{"formula": "short-circuited Mo(110)/wurtzite AlN(0001)/Mo(110) capacitor", "case": "single-domain film of 6 cation layers, sharp interfaces, bcc Mo electrodes strained to the film lattice", "xc": "PBEsol on r2SCAN+rVV10 geometries", "remark": "the same calculation in HSE06 missed its lab check; the film is so thin that its interfaces distort its middle", "electron barrier (interface that the polarization points away from) [eV]": 1.85, "electron barrier (interface that the polarization points toward) [eV]": 2.45, "hole barrier (interface that the polarization points away from) [eV]": 2.40, "hole barrier (interface that the polarization points toward) [eV]": 1.79}
{"formula": "pristine copper (111) substrate", "case": "Cl atom (bonded to 3 Cu of the surface) of reacted ZnCl2 (split into ClZn (on Cu) and Cl (on Cu)), adsorbate coverage of 1.14 per nm²", "xc": "r2SCAN on r2SCAN+rVV10 geometries", "remark": "other products may be lower", "Bader charge of Cl (ground state) [e]": -0.52, "Bader charge of Cl (with the core hole, counting its charge) [e]": -0.02, "adsorbate's gain of Bader electrons with the core hole (which overstates the charge transfer)": 0.54}
{"formula": "abstraction reaction BBr3 + H → BBr2 + HBr in the gas phase", "xc": "PW6B95-D3(BJ)//ωB97X-D3(BJ)", "remark": "the same calculation in ωB97M-V missed its lab check on activation energies", "activation enthalpy at 298 K (from separated reactants, doublet path) [kJ/mol]": 58.3}
{"formula": "rutile phase of TiO2", "case": "(100) film strained 25% of the way to the lattice of SnO2, space group Pnn2", "xc": "r2SCAN+rVV10", "remark": "not checked against measurements", "strain energy relative to the stress-free cell [meV per formula unit]": 20.8, "mean in-plane stress (positive if tensile) [GPa]": 5.4, "strain imposed on the film's plane through the basal lattice constant (positive if tensile) [%]": 0.89, "strain imposed on the film's plane through lattice constant c (positive if tensile) [%]": 2.12}
{"formula": "hydroxylated monoclinic HfO2(-111), with 2.3 terminal OH and 2.3 bridging OH per nm²", "case": "C atom (bonded to 3 H and Al) of intact adsorbed AlMe2(OiPr), coverage 0.76 per nm²", "xc": "r2SCAN ΔSCF on r2SCAN+rVV10 geometries", "remark": "its lab check passed, but had no case like this", "core-level C 1s binding energy (from the vacuum level of the adsorbate-free surface, calibrated to one measured line) [eV]": 287.83}
{"formula": "substitutional Ti on the W site next to S vacancy in freestanding 2H-WS2 monolayer", "xc": "hybrid DFT (HSE06)", "most stable charge with Fermi level in mid gap [e]": -1, "highest stable charge [e]": 0.00, "lowest stable charge [e]": -2}
{"formula": "reaction SiCl* + H* → HCl* + Si* on Co/Si-terminated CoSi(100) precovered with 16.2 Si per nm²", "case": "1.17 nm² surface supercell", "xc": "optB88-vdW//rev-vdW-DF2", "remark": "not checked against measurements; the surface itself rearranges; the layer rearranges into a lower form than its reference; an adsorbed state may be short-lived; the layer is metastable", "reaction energy (each species adsorbed separately) [eV]": 1.52}
{"formula": "free-standing ZrO2 slab (parent phase: cubic Fm-3m, orientation: (111), cation layers: 5)", "case": "at -3% biaxial strain, bare, held to its symmetry", "xc": "r2SCAN+rVV10", "remark": "this method missed its lab check; keeps its phase only while its symmetry is held", "change from the bulk in the spacing between cation layers 1 and 2 (counted from the surface, mean of both faces) [%]": -1.3, "change from the bulk in the spacing between cation layers 2 and 3 (counted from the surface, mean of both faces) [%]": 0.3}
{"formula": "low-density non-crystalline InGaZnO4 (mass density 4.75 g/cm³)", "case": "In atom (neighbours O at 1.99, 2.03, 2.07 and 2.14 Å; nearest metal Ga at 2.89 Å), quenched structure 7, no defects", "xc": "LAK ΔSCF on r2SCAN geometries", "remark": "not checked against measurements; a learned potential made the glass", "core-level In 3d binding-energy shift (relative to its element's mean in the defect-free film) [eV]": 0.37}
{"formula": "splitting of Ga(OH)2(H2O)-NHGa(OH)2(H2O) (model cluster for GaN) at its Ga–N bond by aqueous HF with two etchant molecules taking part", "case": "explicit solvation by 3 extra waters, 1 molar etchant in preassociated form, bond from metal to entering group formed first", "xc": "ωB97M-V/C-PCM//B3LYP-D4", "remark": "this method missed its lab check; no saddle was found, so a constrained structure stands in for it; includes the metal's uptake of water; the metal may hold too few waters; forms with a further bridge, which can be much lower, were left out", "Gibbs energy of the third transition state relative to the separated reactants (Ga-N breaks and H transfer, 25 °C) [kJ/mol]": -6.3}
{"formula": "diamond (C)", "case": "Co interstitial (Co_i), defects of charge -1, ignoring scattering from mobile carriers", "xc": "PBEsol (partly with r2SCAN force constants) + T-matrix and Boltzmann transport", "remark": "the same calculation in r2SCAN missed its lab check on dopants that give free carriers; from a small supercell, whose images affect the defect strongly", "threshold defect concentration (lowering the lattice thermal conductivity at 300 K by 10%) [cm⁻³]": 9.2e+17, "threshold defect concentration (lowering the lattice thermal conductivity at 300 K by 50%) [cm⁻³]": 1.2e+19}
{"formula": "bcc-Mo Σ5 (001) twist grain boundary containing F", "case": "solute in interstitial positions, 2.01 per nm² of boundary area", "xc": "LAK + Landauer transport", "remark": "the same calculation in r2SCAN missed its lab check on pure metals' clean boundaries; may not be converged", "specific resistance added to the clean boundary's [fΩ m²]": 0.3, "specific resistance [fΩ m²]": 1.49, "mean electron reflection probability [%]": 64.0, "Landauer conductance per area [×10¹⁵ S/m²]": 0.4305}
{"formula": "gas-phase dissociation TaF4(SMe)⁻ → TaF3(SMe) + F⁻", "xc": "ωB97M-V//ωB97X-D3(BJ)", "remark": "not checked against measurements", "dissociation energy at 0 K [eV]": 4.01}
{"formula": "isolated Ga atom on a suspended pristine 1T-ZrS2 monolayer", "xc": "HSE06+rVV10 on r2SCAN+rVV10 geometries", "remark": "the same calculation in r2SCAN+rVV10 missed its lab check; may not be converged", "energy relative to the free atom (at the transition state for passing through) [eV]": 1.97}
{"formula": "polar orthorhombic (Pca21) HfO2 with Sc on 3.12% of the cation sites and Nb on 3.12% of the cation sites", "case": "unstressed, disorder represented by a single Hf30ScNbO64 quasirandom cell", "xc": "r2SCAN+rVV10", "mean Born effective charge of Sc [e]": 4.04, "mean Born effective charge of Hf [e]": 5.22, "mean Born effective charge of Nb [e]": 6.17, "mean Born effective charge of O [e]": -2.60}
{"formula": "LiPd", "sg": "P-6m2", "xc": "PBEsol + Boltzmann transport", "remark": "the same calculation in r2SCAN missed its lab check", "phonon-limited resistivity at 373 K (along a) [μΩ cm]": 3.42, "phonon-limited resistivity at 373 K (along c) [μΩ cm]": 12.1, "phonon-limited resistivity at 373 K (averaged over directions) [μΩ cm]": 4.49}